{"formula": "amorphous indium gallium oxide with an atomic In:Ga ratio of 1:5", "case": "Ga atom (bonded to 6 O; to 5 O without the defect; 3.58 Å from the defect) at interstitial H (charge -1; as a hydroxyl; nearest metals Ga at 2.3 Å, Ga at 2.5 Å, Ga at 2.6 Å, Ga at 2.7 Å and Ga at 2.7 Å)", "xc": "LAK on r2SCAN geometries", "remark": "such values missed their lab check; a learned potential made the glass; metals trap two of the electrons, and in HSE06 such forms are almost never as stable as charge +1; includes a lasting rearrangement of the glass", "quadrupole coupling C_Q of ⁷¹Ga [MHz]": -10.0}
{"formula": "amorphous gallium zinc oxide with an atomic Ga:Zn ratio of 5:1", "case": "Ga atom (bonded to 4 O; 3.44 Å from the defect) at interstitial H (charge -1; as a hydroxyl; nearest metals Ga at 2.4 Å, Ga at 2.6 Å, Zn at 2.7 Å, Ga at 3.0 Å and Ga at 3.2 Å)", "xc": "r2SCAN", "remark": "such values missed their lab check; a learned potential made the glass; metals trap two of the electrons; includes a lasting rearrangement of the glass", "quadrupole coupling C_Q of ⁷¹Ga [MHz]": -18.3, "field-gradient asymmetry η": 0.42}
{"formula": "Ga2O3 in the amorphous phase", "case": "Ga atom (bonded to 4 O; 3.89 Å from the defect) at interstitial H (charge -1; as H on metal; nearest metals Ga at 1.5 Å, Ga at 2.5 Å, Ga at 2.8 Å, Ga at 3.0 Å and Ga at 3.2 Å)", "xc": "LAK on r2SCAN geometries", "remark": "such values missed their lab check; a learned potential made the glass; usually not the lowest form at this charge; includes a lasting rearrangement of the glass", "quadrupole coupling C_Q of ⁷¹Ga [MHz]": -25.5}
{"formula": "amorphous InGaZnO4 (cooled at 3 K/ps)", "case": "Ga atom (bonded to 4 O; 2.93 Å from the defect) at interstitial H (charge -1; as H on metal; nearest metals In at 1.8 Å, Zn at 2.5 Å, Ga at 2.9 Å, In at 3.1 Å and Ga at 3.1 Å)", "xc": "r2SCAN", "remark": "such values missed their lab check; a learned potential made the glass; usually not the lowest form at this charge; includes a lasting rearrangement of the glass", "quadrupole coupling C_Q of ⁷¹Ga [MHz]": 11.6, "field-gradient asymmetry η": 0.38}
{"formula": "amorphous In-Ga-Zn oxide (In:Ga:Zn = 1:4:1)", "case": "Ga atom (with a share of the trapped electrons; neighbours O at 1.88, 1.92 and 2.06 Å; nearest metal Ga at 2.47 Å; 1.7 Å from the defect) at an O vacancy holding one H (charge -1; as H on metal; the missing O was bonded to 2 Ga and 1 Zn; nearest metals Ga at 1.3 Å, Ga at 1.7 Å, Zn at 2.1 Å, Ga at 3.0 Å and Ga at 3.5 Å)", "xc": "HSE06 on r2SCAN geometries", "remark": "such values missed their lab check; a learned potential made the glass; metals trap two of the electrons, and in HSE06 such forms are almost never as stable as charge +1", "quadrupole coupling C_Q of ⁷¹Ga [MHz]": -31.6, "field-gradient asymmetry η": 0.66}
{"formula": "amorphous gallium zinc oxide with an atomic Ga:Zn ratio of 2:1", "case": "Ga atom (bonded to 4 O; 2.75 Å from the defect) at interstitial H (charge +1; as a hydroxyl; nearest metals Zn at 2.3 Å, Ga at 2.4 Å, Zn at 2.5 Å, Ga at 2.7 Å and Ga at 3.2 Å)", "xc": "LAK on r2SCAN geometries", "remark": "such values missed their lab check; a learned potential made the glass; includes a lasting rearrangement of the glass", "quadrupole coupling C_Q of ⁷¹Ga [MHz]": -17.2}